Calculated properties

adsorbate-free monoclinic WO3(001) surface, ordered monolayer of the phosphonic acid C10H6F17O3P (R-PO(OH)2 → RPO3H* + H*, R = 1H,1H,2H,2H-perfluorodecyl, H* on a surface anion), molecules packed at 1.84 per nm², 1 to a cell by rev-vdW-DF2 (remark: this kind of calculation missed its lab check; protons moved, so the layer isn't quite the equation's product) → monolayer thickness (from the uncoated surface's top atom to the molecules', not counting H) 7.8 Å
the Σ51 (117)[1-10] symmetric tilt grain boundary in fcc Ag by LAK + Landauer transport (remark: the same calculation in r2SCAN missed its lab check) → specific resistance 0.110 fΩ m², mean electron reflection probability 8.69 %, Landauer conductance per area 0.7894 ×10¹⁵ S/m²
Al3Sc [Pm-3m], W on Sc's site at the antiphase boundary on (111), with a shift of 1/2[1-10] by r2SCAN (VASP) (remark: not checked against measurements; the reference site may not be converged) → segregation energy (on the site nearest the fault plane, negative if bound) -0.890 eV, change in the fault energy per 1% of sites (of the Sc sites, estimated for a dilute random solution) -10.9 mJ/m²
periclase (MgO), carbon substituting for oxygen (C_{O}), charge +2, spin 1, about C2v symmetry, nucleus: O with 1 C at 1.39 Å and 4 Mg at 1.96 to 2.38 Å, 1.39 Å from the atom with the most spin by HSE (remark: this charge is never the stable one) → net p spin on the atom (in its PAW sphere) 0.186 electrons
zinc-blende InP [F-43m, #216], gold substituting for indium (Au_{In}), -2 charge state, 1 × 10²⁰ defects per cm³, excluding phonon scattering by free carriers by HSE06 (partly with r2SCAN force constants) + T-matrix and Boltzmann transport (remark: the same calculation in r2SCAN missed its lab check on dopants that give free carriers; the defect's scattering is probably a little low) → mean phonon-defect scattering rate (0.5 THz) 0.057 ns⁻¹, mean phonon-defect scattering rate (1 THz) 8.7 ns⁻¹, mean phonon-defect scattering rate (1.5 THz) 44 ns⁻¹, mean phonon-defect scattering rate (2 THz) 36 ns⁻¹, mean phonon-defect scattering rate (3 THz) 46 ns⁻¹
Ni [Fm-3m], adsorbed atomic S on the (111) surface, unreconstructed, with the A step (close-packed, with a square microfacet), on the vicinal (557) surface with terraces 12.0 Å wide, one S per 7.3 Å of step, with S at the step, bonded to 2 Ni of the step's foot, 2 Ni of the step's edge and 1 Ni of the terrace by GGA-PBEsol (remark: converged only to about 0.04 eV) → change in the work function from the clean surface's 0.04 eV
gaseous Si(NCO)4⁺, doublet, cation of: tetrakis(isocyanato)silane by ωB97X-D3(BJ) → shortest Si-N distance (center to ligand) 1.643 Å, longest Si-N distance (center to ligand) 1.734 Å, smallest N-Si-N angle 88 degrees, largest N-Si-N angle 119 degrees
reaction Mo(Cp)* + O* → Mo* + cyclo[CH(O)CHCHCHCH]* on Mo(321) by RPBE//rev-vdW-DF2 (remark: only an estimate, as no saddle converged) → activation barrier from the separately adsorbed reactants 2.23 eV
BCC Mo(110)/FCC Cu(111) contact with 15.5 × 10¹⁴ atoms/cm² of interfacial oxygen, stacking from bottom to top, 11:14 coincidence cell, strain ≤ 1.7%, close-packed rows rotated by 4° from one crystal to the next by GGA-PBEsol (remark: the same calculation in r2SCAN missed its lab check; an idealized interface; the parted faces rebuild) → work of separation (at the weakest cut) 1.17 J/m²
ALD surface step Rh(CH2CHCH2)3* + O* → Rh(CH2CHCH2)2* + CH2CHCH2O* on Rh(111) with 10.2 nm⁻² of preadsorbed O, slab area 1.57 × 10⁻¹⁴ cm² per cell by RPBE//rev-vdW-DF2 (remark: only an estimate, as no saddle converged) → activation barrier from the separately adsorbed reactants 0.74 eV
dimerized Si(100)-(2×1), θ(H) = 1 ML, one H on every dimer atom, reaction Si-H* + Hf(NEt2)4 → Si-Hf(NEt2)3* + HNEt2 (ligand exchange on a hydrogen-ended surface), slab model with a 1.18 nm² lateral cell by rev-vdW-DF2//r2SCAN+rVV10 (remark: not checked against measurements) → adsorption energy before reaction (negative if bound) -0.91 eV, reaction energy (from the separated reactants to the separated products) -0.18 eV, reaction energy (from the separated reactants to the separated products, at the best site found) -0.29 eV, reaction energy (from the separated reactants to the adsorbed products, before desorption) -0.42 eV, desorption energy of the gaseous product 0.24 eV
gas-phase reaction Ti(NEtMe)4 + HF → TiF(NEtMe)3 + HNEtMe by PBE0-D3(BJ) → magnitude of the transition state's imaginary frequency 270 cm-1, F-H distance in the transition state (breaking bond) 1.145 Å, Ti-N distance in the transition state (breaking bond) 2.090 Å, N-H distance in the transition state (forming bond) 1.263 Å, Ti-F distance in the transition state (forming bond) 2.788 Å
amorphous 5:1:3 indium-gallium-zinc oxide, O atom (bonded to 1 In, 1 Ga and 1 Zn; 2.71 Å from the defect) at interstitial H (charge -1; as H on metal; nearest metals Zn at 1.7 Å, In at 1.8 Å, Zn at 2.6 Å, Zn at 3.1 Å and Ga at 3.2 Å) by r²SCAN (remark: such values missed their lab check; a learned potential made the glass; usually not the lowest form at this charge) → quadrupole coupling C_Q of ¹⁷O 3.66 MHz, field-gradient asymmetry η 0.86
gas-phase reaction PbEt4 → PbHEt3 + C2H4 by PBE0-D3(BJ) (remark: not checked against measurements) → reaction enthalpy at 298 K 112.6 kJ/mol, reaction entropy at 298 K and 1 bar 132 J/(mol K)
a-SiO2, reaction Si-O + HCl → Si-Cl + H-O of one molecule with one Si-O bond, reaction product at one 1.62 Å bond chosen for a low-energy saddle point, where the attacked Si had 4 O neighbours and the leaving O had 2 Si, its other bond lying at 128° to this one by r2SCAN+rVV10 (remark: a learned potential made the glass) → distance from the attacked Si to the leaving O 2.75 Å, distance from the attacked Si to the molecule's Cl 2.04 Å, distance from the molecule's Cl to the transferred H 2.79 Å, distance from the leaving O to the transferred H 0.97 Å
(Al, Sb) co-doped rutile TiO2 with 1 Al and 1 Sb on Ti sites in 8 formula units, stress-free monoclinic cell (Cm), most stable ordering examined, axes of the rutile prototype with a ≤ b, constant-strain values for one domain at 0 K by GGA-PBEsol (remark: the same calculation in r2SCAN+rVV10 missed its lab check; functionals disagree on whether it's polar; the cell is polar, so this may be a frozen ferroelectric's response; undoped rutile TiO2 comes out much too soft) → lowest principal static permittivity 107, middle principal static permittivity 139, highest principal static permittivity 244